Computed values

According to transition-state theory on r2SCAN+rVV10, the reaction O-H* + GaCl3 → O-GaCl2* + HCl at a full inhibitor layer of (dimethylamino)trimethylsilane (bound by SiMe3(NMe2) + H* → SiC3H9* + C2H7N; 2.7 per nm²) on amorphous Al2O3 film surface with an areal OH density of 7.2/nm² (1.11 nm² cell, gas at 10 Pa) (remark: not checked against measurements; one patch of a glass that a learned potential made; the slab has a lower form; with estimated vibrations) has a lg(k_des/s⁻¹) for gaseous product desorption, T = 250 °C of 12.5.
At the transition-state theory on r2SCAN+rVV10 level, the reaction C6H9* + H2O → hexyne + OH* at a full inhibitor layer of 3-hexyne (bound by hexyne → C6H9* + H*; 2.6 per nm²) on clean C54-TiSi2(001) (1.57 nm² cell, gas at 10 Pa) (remark: this method missed its lab check on layers' densities and losses; the slab has a lower form; with estimated vibrations) shows a lg(k_des/s⁻¹) for gaseous product desorption, T = 250 °C of 3.6 and a log10 of the reaction probability at 250 °C of -6.6.
According to transition-state theory on HSE06-D3(BJ)//r2SCAN+rVV10, the reaction OH* + Hhfac → hfac* + H2O (Hhfac = hexafluoroacetylacetone (enol)) on amorphous HfO2 with 6.7 OH per nm² (1.19 nm² cell, gas at 10 Pa) (remark: not checked against measurements; one patch of a glass that a learned potential made; other bonds change too) has a lg(k_des/s⁻¹) for gaseous product desorption, T = 250 °C of 0.2.
At the transition-state theory on optB88-vdW//r2SCAN+rVV10 level, the reaction [C4H10O3P]H* + Hf(NMe2)4 → [C4H10O3P]Hf(NMe2)3* + HNMe2 (Hf(NMe2)4 = tetrakis(dimethylamido)hafnium) at a full inhibitor layer of butylphosphonic acid (bound by BuPO3H2 + OH* → PC4H10O3* + H2O; 4.5 per nm²), less one molecule per cell, on monoclinic ZrO2(-111), hydroxylated (4.5 bridging OH per nm²) (1.33 nm² cell, gas at 10 Pa) (remark: not checked against measurements; a chelated product may be lower; the reference layer relaxed to a lower form; with estimated vibrations) shows a lg(k_des/s⁻¹) for gaseous product desorption, T = 250 °C of 7.2.
At the transition-state theory on rev-vdW-DF2//r2SCAN+rVV10 level, the reaction [C6H17N2Si]* + Ru(PhEt)(Et-chd) → [C6H17N2Si]Ru(PhEt)* + Et-chd (Ru(PhEt)(Et-chd) = (1-ethyl-1,4-cyclohexadiene)(ethylbenzene)ruthenium) at a full inhibitor layer of bis(dimethylamino)dimethylsilane (bound by SiMe2(NMe2)2 → SiC6H17N2* + ½ H2; 1.9 per nm²) on bare Ru(0001) (1.57 nm² cell, gas at 10 Pa) (remark: not checked against measurements; the separated products may be too high; with estimated vibrations) shows a lg(k_des/s⁻¹) for gaseous product desorption, T = 250 °C of 10.0.
At the transition-state theory on HSE06-D3(BJ)//r2SCAN+rVV10 level, the reaction Ge-H* + SiH3Cl → Ge-Cl* + SiH4 on H-covered Si0.5Ge0.5(100)-(2×1) in which both atoms of every dimer carry one H each (1.22 nm² cell, gas at 10 Pa) (remark: not checked against measurements; one random arrangement of the alloy) shows a lg(k_des/s⁻¹) for gaseous product desorption, T = 250 °C of 12.6.
At the transition-state theory on r2SCAN+rVV10 level, the reaction WF5* + H2 → WHF4* + HF on amorphous Si3N4 with 4.3 NH2 and 4.3 NH per nm², carrying the product of N-H* + WF6 → N-WF5* + HF (1.16 nm² cell, gas at 10 Pa) (remark: not checked against measurements; its edge-sharing tetrahedra may be unusually reactive; one patch of a glass that a learned potential made; the precursor's own reaction is doubtful; the slab has a lower form) shows a lg(k_des/s⁻¹) for gaseous product desorption, T = 250 °C of 9.2 and a log10 of the reaction probability at 250 °C of -15.2.
At the transition-state theory on HSE06-D3(BJ)//r2SCAN+rVV10 level, the reaction O-H* + Ru(EtCp)2 → O-Ru(EtCp)* + EtCpH (Ru(EtCp)2 = bis(ethylcyclopentadienyl)ruthenium) at a full inhibitor layer of hexamethyldisilazane (bound by SiMe3(NHSiMe3) + H* → SiC3H9* + SiC3H11N; 2.8 per nm²), less one molecule per cell, on amorphous SiO2 film surface with an areal OH density of 4.1/nm² (1.45 nm² cell, gas at 10 Pa) (remark: not checked against measurements; one patch of a glass that a learned potential made; the slab has a lower form; with estimated vibrations) shows a lg(k_des/s⁻¹) for gaseous product desorption, T = 250 °C of 11.7.
According to transition-state theory on optB88-vdW//r2SCAN+rVV10, the reaction O-H* + Hf(OtBu)4 → O-Hf(OtBu)3* + tBuOH (Hf(OtBu)4 = tetrakis(tert-butoxo)hafnium) on amorphous InGaZnO4 film surface with an areal OH density of 6.9/nm² (2.33 nm² cell, gas at 10 Pa) (remark: not checked against measurements; one patch of a glass that a learned potential made; the slab has a lower form) has a lg(k_des/s⁻¹) for gaseous product desorption, T = 250 °C of 13.0.
According to transition-state theory on r2SCAN+rVV10, the reaction C8H20NSi* + H2O → SiMe2(nBu)(NMe2) + OH* at a full inhibitor layer of butyl(dimethylamino)dimethylsilane (bound by SiMe2(nBu)(NMe2) → SiC8H20N* + ½ H2; 1.3 per nm²) on bare Cu(111) (1.48 nm² cell, gas at 10 Pa) (remark: this method missed its lab check on layers' densities and losses) has a lg(k_des/s⁻¹) for gaseous product desorption, T = 250 °C of 7.6 and a log10 of the reaction probability at 250 °C of -10.3.
At the transition-state theory on HSE06-D3(BJ)//r2SCAN+rVV10 level, the reaction Ge-H* + MoO2Cl2 → Ge-Cl* + MoHO2Cl on Ge(100)-(2×1), with one H on each dimer atom (1.28 nm² cell, gas at 10 Pa) (remark: not checked against measurements) shows a lg(k_des/s⁻¹) for gaseous product desorption, T = 250 °C of 11.7.
At the transition-state theory on r2SCAN+rVV10 level, the reaction Ru(C5H5)(CO)2* + H2 → RuH(C5H5)(CO)2* + H* (with that H on an atom that held the fragment, and then RuC7H6O2 leaves to the gas) on amorphous WO3 with 4.1 OH per nm² (a model of tungsten's native oxide), carrying the product of O-H* + RuCpEt(CO)2 → O-Ru(C5H5)(CO)2* + C2H6 (1.46 nm² cell, gas at 10 Pa) (remark: not checked against measurements; one patch of a glass that a learned potential made; the precursor's own reaction is doubtful) shows a lg(k_des/s⁻¹) for gaseous product desorption, T = 250 °C of 10.6 and a log10 of the reaction probability at 250 °C of -12.3.